According to r²SCAN, Y at the Σ11 (113)[1-10] symmetric tilt grain boundary in fcc Cu (most stable site, one solute atom per 0.85 nm²) has a distance from the Y solute to the nearest Cu atom of 2.66 Å, a q_Bader of the Y solute of 1.56 e and a Voronoi volume of the Y solute of 14.5 Å3.